Calculated properties

1. gaseous Ba(OH), name: hydroxobarium: ωB97M-V//ωB97X-D3(BJ) Ba 6s weight in the excess-electron MO of the relaxed anion 86 %, contribution from outside the free atoms' occupied shells to the extra electron's orbital in the optimised anion 13 %, r.m.s. radius of the attached electron's orbital in the geometry-optimised anion 3.6 Å